DFT results

rhombohedral Y8SnSb3Te4 [R-3m, No. 166]; r2SCAN+rVV10; G-modulus 39.0 GPa; modulus of elasticity 97.4 GPa; Poisson's ratio ν 0.25; mass density 6.02 g/cm^3; bulk modulus 64.4 GPa; universal anisotropic index 1.3
monoclinic C12H14AgF6N6P [C2/c, No. 15]; r2SCAN+rVV10; cell volume per atom 9.3 A^3/atom
orthorhombic RbU2O6 [Imma, No. 74]; r2SCAN+U; net magnetization 0.00 μ_B/atom
monoclinic FeNi2Ir3 [C2/m, No. 12]; r2SCAN; ρλ product along the least favorable axis 14.2 ×10⁻¹⁶ Ω m²
orthorhombic TaNiAl [Amm2, No. 38]; r2SCAN; ⟨V_Bader⟩(Ta) 16.5 Å^3; ⟨V_Bader⟩(Ni) 16.4 Å^3; ⟨V_Bader⟩(Al) 8.8 Å^3
trigonal RbCaSbBr6 [P312, No. 149]; r2SCAN+rVV10; calculated smallest direct gap including spin–orbit coupling (SOC) 2.96 eV
tetragonal LaYAu2 [P4/mmm, No. 123]; r2SCAN; plasma energy ħω_p 4.97 eV; rms Fermi velocity ⟨v_F²⟩^(1/2) 6.34 ×10⁵ m/s; ρλ 13.2 ×10⁻¹⁶ Ω m²; lowest Drude plasma frequency 4.71 eV; ωp,max 5.46 eV; ρλ product along the best axis 11.0 ×10⁻¹⁶ Ω m²
orthorhombic InSn3 [Immm, No. 71]; r2SCAN; absorptive part of the interband relative permittivity at 0.5 eV 104; absorptive part of the interband relative permittivity at 0.75 eV 47; absorptive part of the interband relative permittivity at 1 eV 34; absorptive part of the interband relative permittivity at 1.25 eV 39; absorptive part of the interband relative permittivity at 1.5 eV 49; absorptive part of the interband relative permittivity at 2 eV 29